DFT results

formula; symmetry; case; method; remark; result
wurtzite GaN with 4.17% Zn and 4.17% Si on the cation sublattice; -; stress-free, one quasi-random Ga44Zn2Si2N48 cell; r2SCAN meta-GGA; the same calculation in HSE06 missed its lab check; theoretical bandgap energy (counting any defect levels) 2.2 eV
SiO2(101) (α-cristobalite, single SiOH: 4.9 nm⁻²); -; "surface O atom (bonded to H and Si, and to Ru of the adsorbate; level with the adsorbate-free surface's top heavy atom) beside the adsorbed product of the step O-H* + RuCp2 → O-Ru(C5H5)* + CpH, coverage 0.61 per nm²"; r²SCAN on r²SCAN+rVV10 geometries; the product may have lower forms; "Bader charge on O in the ground state -1.42 e; Bader charge of O with the core hole (hole charge included) -0.89 e"
bare α-Al2O3(0001) slab; -; ordered monolayer of the carboxylic acid C12H24O3 (R-COOH → RCOO* + H*, R = 11-hydroxyundecyl, H* on a surface anion), 2.56 molecules per nm², 1 per cell; BEEF-vdW on rev-vdW-DF2 geometries; "this kind of calculation missed its lab check; such changes were mostly too negative"; vacuum level shift ΔE_vac on coating, excluding band bending -1.80 eV
bare monoclinic ZrO2(-111); -; "etch step *ZrF + HF(g) → *ZrF-F + H (on 1 O) (HF splitting its H-F bond; once the site has reacted with 1 HF), 1.33 nm² cell"; HSE06-D3(BJ)//r²SCAN+rVV10; "not checked against measurements; a higher saddle may lie on the way; the saddle covers only a later part of the step"; "activation barrier relative to the initial state 0.13 eV; transition-state energy relative to the separated reactants -1.38 eV; overall barrier (largest rise from any state to a later one) 0.13 eV"
atomic N adsorbed on hydroxylated β-Ga2O3(010), with 5.8 terminal OH and 5.8 bridging OH per nm²; -; coverage 0.73 per nm², reacted: NOH (with OH from the surface, on Ga); ωB97M-V//r²SCAN+rVV10; "not checked against measurements; other products may be lower"; ΔE_ads, reactive, from the gas phase (exothermic < 0) -1.51 eV
hydroxylated monoclinic HfO2 (-111) facet with 2.3 terminal OH and 2.3 μ-OH groups per nm²; -; "surface Hf atom (bonded to 6 O, and to F of the adsorbate; 1.5 Å below the adsorbate-free surface's top heavy atom; one of 3 alike) beside the adsorbed product of the step O-H* + WF6 → O-WF5* + HF, coverage 0.76 per nm²"; HSE06 ΔSCF on r²SCAN+rVV10 geometries; "its lab check passed, but had no case like this; its calibration, in a metal, may not carry over; the product may have lower forms; less sure for a transition metal in a compound"; Hf 4f7/2 XPS binding energy referred to the vacuum level of the surface before adsorption and calibrated to a single measured peak 21.62 eV
the gas-phase reaction SiCl4(PH3) → SiCl4 + PH3; -; -; ωB97M(2)//PBE0-D3(BJ); "not checked against measurements; a ligand is only loosely held"; bond-breaking enthalpy at 298 K 1.8 kJ mol⁻¹
WC (tungsten carbide); P-6m2; freestanding 1.26-nm-thick (10-10)-oriented thin film, 10 atomic layers, unlike faces with the top one C-terminated, 300 K, current along [0001]; RPBE on rescaled r²SCAN geometries; "not checked against measurements; functionals differ widely on its moments"; "ballistic Landauer conductance per width 10.2 G₀/nm; ballistic conductance normalised to cross-sectional area 0.624 ×10¹⁵ S/m²; ballistic conductance per area normalized to the bulk value 2.73; conductivity normalised by its bulk value at the same constant τ 2.13; max(G_up, G_down)/G_total in the ballistic limit 51 %"
amorphous InGaZnO4 quenched at 270 K/ps; -; "O atom (bonded to 1 In, 1 Ga and 1 Zn; 3.76 Å from the defect) at an O vacancy (charge +2; the missing O was bonded to 1 In and 2 Zn; nearest metals Zn at 2.6 Å, Zn at 2.7 Å, In at 3.1 Å, Zn at 3.5 Å and Ga at 3.6 Å)"; r2SCAN meta-GGA; "such values missed their lab check; a learned potential made the glass; includes a lasting rearrangement of the glass"; "C_Q(¹⁷O) 3.82 MHz; η (EFG) 0.61"
lone lithium adatom on suspended monolayer 1H-WS2 with one oxygen dopant replacing an S atom of the upper face; -; at the transition state for passing through; r²SCAN+rVV10; -; "minimum Li–S separation 2.29 Å; structural deformation energy of the sheet 3.35 eV"
Si at the [1-210](20-21) STGB in hcp Ru (tilt axis [1-210], boundary plane (20-21)); -; one solute atom per 0.72 nm²; r2SCAN meta-GGA; "only its sign was checked against measurements; the host has moments that may be an artifact"; "Rice-Wang change in work of separation per solute atom, solute at its most stable site on either fracture surface (negative if embrittling) -0.92 eV; change in work of separation per unit area (solute at its most stable site on either fracture surface) -0.21 J/m^2"
O-site vacancy in 2:1 In:Ga amorphous oxide (cation atomic ratio); -; 180-atom sample no. 5; r²SCAN + transition-state theory; "a learned potential made the glass; not checked against measurements; corrected for the glass's own relaxation"; "log10 of the defect diffusion coefficient in cm²/s for charge state +2 at 100 °C -18.2; log10 of the defect diffusion coefficient in cm²/s for charge state +2 at 200 °C -14.7; log10 of the defect diffusion coefficient in cm²/s for charge state +2 at 300 °C -12.4; log10 of the defect diffusion coefficient in cm²/s for charge state +2 at 400 °C -10.8"
hydrogen-covered (000-1) face of 4H-SiC with bilayer-high surface steps; -; "reaction SiH2Cl2(g) + H* → SiH2Cl* + HCl(g) (exchange with a surface group; the two bonds swap partners) at a surface Si atom at a step's edge, 2.62 nm² cell"; ωB97M-V//r²SCAN+rVV10 with a CCSD(T) cluster correction; not checked against measurements; "E_ads of the unreacted molecule (negative = bound) -0.44 eV; energy of the separated products relative to the separated reactants 0.85 eV; reaction energy excluding product desorption (separated reactants to adsorbed products) 0.64 eV; E_des (product) 0.21 eV"
wurtzite-type GaN with scandium substituted on 12.5% of the cation sites; -; stress-free, one quasi-random Ga42Sc6N48 cell, uniform polarization reversal through the layered hexagonal structure; r2SCAN meta-GGA; -; switched charge density along c divided by two (P_s) 127.9 μC cm⁻²
Ta2Si (ditantalum silicide); I4/mcm; -; HSE06 hybrid DFT; not checked against measurements; "total Fermi surface area, summed over both spins 18.5 Å⁻²; average carrier speed at the Fermi level 5.43 ×10⁵ m/s; g(E_F), electronic density of states per atom at the Fermi level 0.382 states/(eV atom)"
reaction Mo((CH3)3CN)2(N(CH3)2)2* → Mo(CH3C(CH2)(CH3)N)((CH3)3CN)(N(CH3)2)2* + H* on Mo(321); -; -; harmonic transition-state theory on r²SCAN+rVV10//rev-vdW-DF2; the same calculation in rev-vdW-DF2 missed its lab check on barriers; "log10 of the forward rate coefficient in s⁻¹ at 200 °C 8.0; log10 of the forward rate coefficient in s⁻¹ at 300 °C 8.9; log10 of the forward rate coefficient in s⁻¹ at 400 °C 9.5; log10(k_rev/s⁻¹) at 300 °C, per site at unit coverages -3.0; common logarithm of the reaction probability per molecule striking the surface from the gas at 300 °C 0.0"